| formula | system | theory | remark | specific resistance added to the clean boundary's [fΩ m²] | specific resistance [fΩ m²] | mean electron reflection probability [%] | Landauer conductance per area [×10¹⁵ S/m²] |
|---|---|---|---|---|---|---|---|
| H segregated to the Σ3 (111)[1-10] symmetric tilt GB in body-centred cubic Mo | interstitial, 2.91 solute atoms/nm² | PBEsol + Landauer transport | the same calculation in r2SCAN missed its lab check on pure metals' clean boundaries | 0.082 | 0.852 | 51.6 | 0.6057 |
| P substituting for Si at the (011) twin boundary in MnP-type NiSi | 1.51 solute atoms per nm² | r²SCAN + Landauer transport | this method missed its lab check on pure metals' clean boundaries; may not be converged | -0.040 | 1.80 | 50.3 | 0.2797 |
| H interstitial at the asymmetric Σ75 (3 -4 0)/(2 -11 10) grain boundary in fcc Cu (misorientation 52.2°) | MLFF-screened site, rank 107 out of 151 counting from the most stable, areal solute concentration 1.04 atoms/nm² | r²SCAN + Landauer transport | this method missed its lab check on pure metals' clean boundaries; may depend on the cell's size | 0.015 | 0.211 | 19.7 | 0.9374 |
| S substituting for Si at the Σ3 (112)[1-10] symmetric tilt grain boundary in fluorite CoSi2 | solute coverage 2.89 atoms/nm² | LAK + Landauer transport | the same calculation in r2SCAN missed its lab check on pure metals' clean boundaries; the solute changed the boundary's structure; may not be converged | -0.39 | 1.42 | 53.3 | 0.3767 |